Computed values

| crystal | symmetry | system | theory | DOS near EF (about ±0.2 eV) [states/eV per atom] |
|---|---|---|---|---|
| tetragonal RuMo2V3(110) surface | P4/mmm, tetragonal | 8.5 Å thick layer | HSE | 0.578 |